compound, symmetry, system, functional, remark, result
DB_In (back bonds to 2 P + 1 O) near the Al2O3/InP interface on the In-terminated (001) face of InP, -, "0.5 Å into the InP from interface 1, the upper cation-terminated (001) face of InP against Al2O3, total charge +1, reaction: In-H → bare In + H in a nearby bond", r²SCAN, one path at one site in one model; the bonds that change differ from those named; not checked against measurements, energy of the transition state relative to the final state 0.71 eV
"molybdenum (110) (clean starting surface, added nitrogen coverage 1.2 nm⁻²)", -, "recoil ejection of MoN from the surface, kick along the outward normal to the group MoN as a whole with ligands that it shared with its neighbours, which has 10 Mo-Mo and 3 N-Mo bonds to the surface and whose Mo lies 1.10 Å below the highest atom, 0.84 nm² cell at 0 K", r2SCAN molecular dynamics, this method missed its lab check on differences between elements' cohesive energies; the threshold for a recoil of one of its atoms alone could be quite different, threshold recoil energy (at which the Mo leaves as Mo) 9.08 eV
free-standing rutile (P42/mnm) TiO2(110) slab with 6 cation layers, -, "(2×1) surface supercell, unpassivated, 2 In_Ti + 1 V_O per 38 Å², dopants in the top cation layer", r2SCAN+rVV10, not checked against measurements, solution energy (taking up bixbyite In2O3 and giving off rutile TiO2) 0.885 eV per In; dopant-induced shift in the vacuum-level step ΔE_vac (dopant side minus far side) -0.47 eV
a free-standing (100) film of 6 cation layers cut from α-PbO2-type (Pbcn) TiO2, -, "indexed on a 4.5 × 5.5 × 4.9 Å cell, with 1 HF taken up on each face per 27 Å² cell", one-shot HSE06 on r2SCAN+rVV10 orbitals and geometries, not checked against measurements; sensitive to the arrangement of H; one-shot gaps come out too wide in this compound; the k-mesh can miss a band edge, average bulk-based EA of the two surfaces 4.38 eV
ZB InP, -, "Si_In–V_In pair, charge -1, spin 1/2, about C1 symmetry, nucleus: P with 4 In at 2.56 to 2.60 Å, 4.05 Å from the atom with the most spin", HSE, the isotropic part lacks core polarization, ³¹P A-tensor principal component of least magnitude 20.4 MHz; intermediate-magnitude principal value of the ³¹P hyperfine tensor 21.2 MHz; largest-magnitude principal value of the ³¹P hyperfine tensor 65.8 MHz
amorphous InGaZnO4, -, "Zn atom (neighbours O at 1.89, 1.91, 1.91 and 2.47 Å; nearest metal Ga at 2.92 Å; 4.52 Å from the defect) at an O vacancy holding one H (charge 0; as H on metal; the missing O was bonded to 3 In and 1 Zn; nearest metals Zn at 1.8 Å, In at 2.2 Å, In at 2.4 Å, In at 2.6 Å and Zn at 3.0 Å)", LAK on r2SCAN geometries, a learned potential made the glass; it may ionize in a larger cell; this form is never the stable one in HSE06, spin-up minus spin-down s-electron count in the atomic PAW sphere 0.002 electrons; on-site p spin magnetisation within the PAW radius 0.009 electrons; d-projected spin population within the atomic PAW sphere 0.011 electrons
H at an interstitial site in amorphous In-Mg oxide (In:Mg = 5:1 at. ratio), -, averaged across samples, DD-PBE0, "a learned potential made the glass; the activation energy is too high, to judge by measurements on In-Ga-Zn oxides", "activation energy for long-range migration out of the deepest trap site, charge +1 1.31 eV"
Si2N2O, Cmc21, "B migration by the interstitial mechanism, path: the lowest for long-range travel along one line, charge +3", r²SCAN, not checked against measurements, diffusion energy barrier 1.57 eV